DFT results

ZrRhLi4O6 [#5] | HSE | calculated band gap 1.8 eV
In3CuSc6 [#11] | r²SCAN | shortest Sc–Cu bond length 2.63 Å | shortest Sc–In bond length 2.91 Å | minimum Sc–Sc interatomic distance 3.10 Å